We ran rev-vdW-DF2 on La2MnRh3Sb4 (space group P-4m2) and found that its DOS within ~0.4 eV of EF is 0.598 states/eV per atom, its spin polarization near the Fermi level is -5.22 % and its maximum site-projected spin moment is 3.256 μ_B.

When a Zr_Ta center in α-Ta2C (space group P-3m1) (1/18 substitution) is calculated with PBEsol, the DOS within ~0.4 eV of EF is 0.354 states/eV per atom.

We ran PBEsol on a neutral Pt vacancy (next to 10 Pt and 2 Te) in Pt8Te (space group I4/mmm) (27-atom cell) and found that its DOS within ~0.4 eV of EF is 0.889 states/eV per atom.

We ran TM on MnRu2As (space group Fm-3m) and found that its DOS within ~0.4 eV of EF is 0.549 states/eV per atom, its spin polarization near the Fermi level is 87.98 % and its maximum site-projected spin moment is 3.342 μ_B.

When a Pb_Ru center in Ba3ZrRu2O9 (space group P6_3/mmc) (1/4 substitution) is calculated with LDA, the DOS within ~0.4 eV of EF is 0.449 states/eV per atom.

We ran optPBE-vdW on Y4O (space group Pm-3m) and found that its DOS within ~0.4 eV of EF is 1.192 states/eV per atom.

We ran r2SCAN+rVV10 on an I_Se center (6-fold site) in Bi3Se4 (space group R-3m) (1/16 substitution) and found that its DOS within ~0.4 eV of EF is 0.411 states/eV per atom.

We ran r2SCAN+SOC on an Ag_Au center in Nb3Au2 (space group I4/mmm) (1/10 substitution) and found that its DOS within ~0.4 eV of EF is 0.627 states/eV per atom.

We ran r2SCAN on LaY3AgAu (space group I4/mmm) and found that its DOS within ~0.4 eV of EF is 0.994 states/eV per atom, its polycrystalline shear modulus in the Voigt-Reuss-Hill approximation is 25.17 GPa, its Young's modulus (Voigt–Reuss–Hill average) is 64.90 GPa, its ω_max(Γ) of the simulation cell is 151.2 cm^-1, its ΔE_mix vs. P4/mmm LaY3Ag2 and P4/mmm LaY3Au2 is -2.561 meV atom⁻¹ and its Voigt-Reuss-Hill Poisson ratio ν_VRH is 0.289.

When a B_Te center (3-fold site) in In3Te4 (space group R-3m) (1/16 substitution) is calculated with OFR2 (remark: doubtful), the DOS within ~0.4 eV of EF is 0.235 states/eV per atom.

When Ba2Au5Ge3 (space group P-4m2) is calculated with vdW-DF2, the DOS within ~0.4 eV of EF is 0.347 states/eV per atom.

When Zr4CuC2 (space group Cmcm) is calculated with HSE06, the DOS within ~0.4 eV of EF is 0.436 states/eV per atom.

When La2Pt3AgSn4 (space group P-4m2) is calculated with r2SCAN+SOC, the DOS within ~0.4 eV of EF is 0.427 states/eV per atom.

We ran PBEsol on a Fe_Si center in Hf5Si3 (space group P6_3/mcm) (doped with 8.33% iron) and found that its DOS within ~0.4 eV of EF is 0.601 states/eV per atom, its spin polarization near the Fermi level is -0.58 %, its total spin magnetic moment of the cell is 0.621 μ_B and its maximum site-projected spin moment is 0.624 μ_B.

When a neutral Ta vacancy (next to 8 W) in Ta4NbW11 (space group P-4m2) (32-atom cell) is calculated with r2SCAN+SOC, the DOS within ~0.4 eV of EF is 0.541 states/eV per atom.

We ran r2SCAN on Rh6PtGa (space group C2/m) and found that its DOS within ~0.4 eV of EF is 1.164 states/eV per atom.

We ran MS-PBEl on a V_B⁰ center in Zr2BTe (space group P6_3/mmc) (supercell of 32 atoms) and found that its DOS within ~0.4 eV of EF is 0.424 states/eV per atom.

When a Ti_Mo⁰ center (site 3 of 3) in TiMo3S6Se2 (space group Pm) (supercell of 24 atoms) is calculated with HSEsol, the DOS within ~0.4 eV of EF is 0.373 states/eV per atom.

When ZrV9Mo2Si4 (space group P1) (far pair) is calculated with HSE12, the DOS within ~0.4 eV of EF is 0.622 states/eV per atom.

We ran rVV10 on As substituting for Se (site 4 of 4) in Mo3ReSe8 (space group Imm2) (1 in 16) and found that its DOS within ~0.4 eV of EF is 0.249 states/eV per atom.

We ran r2SCAN on a Lu_Sc center in ScNi2Ag (space group P4/mmm) (doped with 25% lutetium) (remark: doubtful: differences from other cells or methods may come from unequal k-meshes, smearings or other settings) and found that its DOS within ~0.4 eV of EF is 0.395 states/eV per atom.

We ran r2SCAN+rVV10 on a H_i⁰ center in PtPbAsO6 (space group P312) (supercell of 27 atoms) and found that its DOS within ~0.4 eV of EF is 0.264 states/eV per atom.

When a neutral Zn vacancy (site 2 of 3) in Sr2Zn4Ga3Ge (space group C222) (30-atom cell) is calculated with mBEEF, the DOS within ~0.4 eV of EF is 0.385 states/eV per atom.

When HfTi2In (space group P4/mmm) is calculated with r2SCAN+rVV10, the DOS within ~0.4 eV of EF is 1.089 states/eV per atom.